Calculated properties

| Crystal | Theory | Remark | Result |
|---|---|---|---|
| amorphous La0.6Si0.4O1.7 on GaN | r2SCAN with hybrid band edges | a learned potential made the glass; this method failed a lab check: barrier for electrons | electron tunneling barrier 2.57 eV |
| tetragonal K2MgH4(001)/tetragonal InGaAs2(100) [zincblende (110)] interface | r2SCAN+rVV10 | - | ideal work of separation (W_sep) 0.491 J/m^2; shortest film–substrate distance 1.84 angstrom; interface dipole potential -3.05 eV |
| hexagonal AuSn(0001)/hexagonal Sr3GaN3(0001) interface | r2SCAN+rVV10 | - | shortest film–substrate distance 2.18 angstrom; interface dipole potential 2.28 eV |
| MoSe2/HfNBr bilayer | HSE06 with r2SCAN's spin-orbit shift | - | calculated Eg(HfNBr) 2.97 eV; calculated Eg(MoSe2) 1.79 eV |